Compound; Space group; Method; Formation energy [eV per atom]; measured
Na2O2 (disodium peroxide); Pa-3; r2SCAN; -1.13; Na2O2 (P-62m): formation enthalpy = -510.9 kJ/mol (298 K)
SrGa2S4; I-4; r2SCAN+rVV10; -1.32; -
Cs2CrTiCl6; C2; r2SCAN+U; -1.95; -
Mn2 N2 Ra1; I4/mmm; r2SCAN; -0.58; -
CdI2-type vanadous chloride; -; r2SCAN+U+rVV10; -1.62; formation enthalpy = -461.5 kJ/mol (hexagonal, 298 K)
SnS4; P1; r2SCAN+rVV10; -0.29; -
CrAsO4; I41md; PBE+U; -1.84; CrAsO4 (phase not stated): formation enthalpy = -1062.1 kJ/mol (298.15 K)
Li4TaO4F; C2/m; r2SCAN; -2.75; -
F2 H6 O1 Si1; P1; r2SCAN+D3; -1.07; -
Be6Si3N8; P-4m2; PBE; -1.11; -
Cs1 Na2 Sb1; Fm-3m; r2SCAN; -0.52; -
B2 Ni6 Os3 Ta7; Amm2; PBE; -0.41; -
Cl3 N3 S3; P21/m; r2SCAN+rVV10; 0.19; -
F5 Mn1 Rb1; C2/c; r2SCAN+U; -2.75; -
ZnAl2Se4 (zinc aluminum selenide); I-42m; HSE06; -0.98; -
Gd3In; Pm-3m; r2SCAN; -0.38; -